First-principles data

| compound | symmetry | system | functional | average phonon thermal conductivity at 300 K from Boltzmann transport with an ML potential [W/mK] | lattice thermal conductivity along the most conductive direction at 300 K from the Boltzmann transport equation with a machine-learned potential [W/mK] | phonon thermal conductivity κph in the direction where it is lowest, from the Boltzmann equation with an ML potential at 300 K [W/mK] | κL,max/κL,min at 300 K (MLIP, BTE) | MLIP-BTE average κ_lat at 300 K with no isotope scattering [W/mK] | avg. phonon linewidth/frequency (300 K, BTE, ML potential) [%] | expt. |
|---|---|---|---|---|---|---|---|---|---|---|
| ordered Hg0.2Zn0.8O | No. 15 | temperature: 300 | Boltzmann equation in PET-MAD, on a structure that the potential relaxed and DFT didn't | 10.19 | 12.52 | 6.41 | 1.95 | 10.64 | 1.0 | - |
| NaAg2SbO4 | P2/c | temperature: 300 | Boltzmann equation in PET-MAD, on a structure that the potential relaxed and DFT didn't | 1.08 | 1.52 | 0.85 | 1.78 | 1.08 | 5.7 | - |
| KGaSnO4 | Pmmn | temperature: 300 | Boltzmann equation in PET-MAD, on a structure that the potential relaxed and DFT didn't | 4.48 | 6.28 | 1.94 | 3.24 | 4.52 | 2.6 | - |
| Na2TlYO4 | No. 13 | temperature: 300 | Boltzmann equation in PET-MAD, on a structure that the potential relaxed and DFT didn't | 3.12 | 3.94 | 2.63 | 1.50 | 3.13 | 3.4 | - |
| SrMg2TeO6 | C2/m | temperature: 300 | Boltzmann equation in PET-MAD, on a structure that the potential relaxed and DFT didn't | 7.74 | 9.98 | 5.58 | 1.79 | 7.86 | 1.4 | - |
| orthorhombic CaCl2 | No. 58 | temperature: 300 | Boltzmann equation in PET-MAD, on a structure that the potential relaxed and DFT didn't | 2.07 | 2.24 | 1.82 | 1.23 | 2.09 | 4.2 | thermal conductivity = 0.04 W/(cm K) |
| Ba2OsN4 | No. 12 | temperature: 300 | Boltzmann equation in PET-OMAD, on a structure that the potential relaxed and DFT didn't | 1.90 | 2.15 | 1.49 | 1.44 | 1.90 | 2.5 | - |
| Rb2Al2B2O7 | P-31c | temperature: 300 | Boltzmann equation in PET-MAD, on a structure that the potential relaxed and DFT didn't | 1.36 | 1.59 | 0.89 | 1.79 | 1.37 | 4.7 | - |